Simulation summary

## manganese disulphide (P6₃mc, no. 186)
r2SCAN+rVV10 results
electron effective mass m_n* (density of states): 2.4 m_e
effective density of states for electrons at T = 300 K: 9.3e+19 cm^-3
energy difference from the first conduction band to the next with the same spin: 0.00 eV
hole effective mass: 0.63 m_e
m_h* (DOS): 1.1 m_e
VB effective density of states at 300 K: 2.8e+19 cm^-3

## CuCoBrCl₃ (P1, no. 1)
r2SCAN+U+rVV10 results
electron effective mass m_n* (density of states): 3.1 m_e
effective density of states for electrons at T = 300 K: 1.4e+20 cm^-3
energy difference from the first conduction band to the next with the same spin: 2.09 eV
energy offset to the CBM of the other spin channel: 3.83 eV
hole effective mass: 3.2 m_e
m_h* (DOS): 3.0 m_e

## BaLa₄Cr₄TiO₁₅ (C2/c, no. 15)
r2SCAN+U results
electron effective mass m_n* (density of states): 7.6 m_e
effective density of states for electrons at T = 300 K: 5.2e+20 cm^-3
energy difference from the first conduction band to the next with the same spin: 0.00 eV
hole effective mass: 8.7 m_e
m_h* (DOS): 11 m_e
VB effective density of states at 300 K: 9e+20 cm^-3

## MgInCrO4 (P4122)
r2SCAN+U results
electron effective mass m_n* (density of states): 0.39 m_e
effective density of states for electrons at T = 300 K: 6.1e+18 cm^-3
energy difference from the first conduction band to the next with the same spin: 0.56 eV
hole effective mass: 17 m_e
m_h* (DOS): 14 m_e
VB effective density of states at 300 K: 1.4e+21 cm^-3

## BiCu₂O₂(AsO₄) (Pnma, no. 62)
r2SCAN results
electron effective mass m_n* (density of states): 10 m_e
effective density of states for electrons at T = 300 K: 8.4e+20 cm^-3
energy difference from the first conduction band to the next with the same spin: 0.00 eV
hole effective mass: 3.9 m_e
m_h* (DOS): 3.8 m_e
VB effective density of states at 300 K: 1.8e+20 cm^-3

## Ca(SCN)₂·2H₂O (Pnma, no. 62)
r2SCAN+rVV10 results
electron effective mass m_n* (density of states): 3.6 m_e
effective density of states for electrons at T = 300 K: 1.7e+20 cm^-3
CB1–CB2 separation: 0.00 eV
hole effective mass: 2.2 m_e
m_h* (DOS): 6.5 m_e
VB effective density of states at 300 K: 4.1e+20 cm^-3

## CuFeI₂Br₂ (P1, no. 1)
r2SCAN+U+rVV10 results
electron effective mass m_n* (density of states): 6.5 m_e
effective density of states for electrons at T = 300 K: 4.2e+20 cm^-3
energy difference from the first conduction band to the next with the same spin: 0.10 eV
hole effective mass: 4.4 m_e
m_h* (DOS): 4.6 m_e
VB effective density of states at 300 K: 2.5e+20 cm^-3

## YNbO4 (C2/m)
r2SCAN results
electron effective mass m_n* (density of states): 1.4 m_e
effective density of states for electrons at T = 300 K: 4.3e+19 cm^-3
CB1–CB2 separation: 0.39 eV
hole effective mass: 11 m_e
m_h* (DOS): 21 m_e
VB effective density of states at 300 K: 2.4e+21 cm^-3

## Rb₃AlCl₆ (P2₁/c, no. 14)
r2SCAN+rVV10 results
electron effective mass m_n* (density of states): 0.44 m_e
effective density of states for electrons at T = 300 K: 7.3e+18 cm^-3
CB1–CB2 separation: 0.49 eV
hole effective mass: 19 m_e
m_h* (DOS): 16 m_e
VB effective density of states at 300 K: 1.6e+21 cm^-3

## LaCeBr5 (P21/m)
r2SCAN+U results
electron effective mass m_n* (density of states): 11 m_e
effective density of states for electrons at T = 300 K: 9.4e+20 cm^-3
energy difference from the first conduction band to the next with the same spin: 0.00 eV
energy offset to the CBM of the other spin channel: 0.08 eV
hole effective mass: 4.2 m_e
m_h* (DOS): 3.0 m_e

## Li2InIO6 (R3)
r2SCAN results
electron effective mass m_n* (density of states): 0.50 m_e
effective density of states for electrons at T = 300 K: 8.8e+18 cm^-3
CB1–CB2 separation: 4.57 eV
hole effective mass: 4.8 m_e
m_h* (DOS): 9.9 m_e
VB effective density of states at 300 K: 7.8e+20 cm^-3

## CaScO(BO3) (Pnma)
r2SCAN results
electron effective mass m_n* (density of states): 3.7 m_e
effective density of states for electrons at T = 300 K: 1.8e+20 cm^-3
CB1–CB2 separation: 0.00 eV
hole effective mass: 3.4 m_e
m_h* (DOS): 3.4 m_e
VB effective density of states at 300 K: 1.6e+20 cm^-3

## LaMo₂O₆ (P2₁, no. 4)
r2SCAN+U results
electron effective mass m_n* (density of states): 23 m_e
effective density of states for electrons at T = 300 K: 2.8e+21 cm^-3
energy difference from the first conduction band to the next with the same spin: 0.00 eV
hole effective mass: 6.3 m_e
m_h* (DOS): 5.9 m_e
VB effective density of states at 300 K: 3.6e+20 cm^-3

## antiferroelectric orthorhombic sodium metaniobate (Pbcm, no. 57)
r2SCAN results
electron effective mass m_n* (density of states): 1.4 m_e
effective density of states for electrons at T = 300 K: 4.3e+19 cm^-3
CB1–CB2 separation: 0.00 eV
hole effective mass: 4.2 m_e
m_h* (DOS): 11 m_e
VB effective density of states at 300 K: 9.7e+20 cm^-3

## La₄Zr₃O₁₂ (P1, no. 1)
r2SCAN results
electron effective mass m_n* (density of states): 2.8 m_e
effective density of states for electrons at T = 300 K: 1.2e+20 cm^-3
CB1–CB2 separation: 0.25 eV
hole effective mass: 8.4 m_e
m_h* (DOS): 11 m_e
VB effective density of states at 300 K: 9.5e+20 cm^-3

## Rb6BaCl8 (Fm-3m)
r2SCAN+rVV10 results
electron effective mass m_n* (density of states): 0.45 m_e
effective density of states for electrons at T = 300 K: 7.6e+18 cm^-3
CB1–CB2 separation: 0.68 eV
hole effective mass: 14 m_e
m_h* (DOS): 21 m_e
VB effective density of states at 300 K: 2.4e+21 cm^-3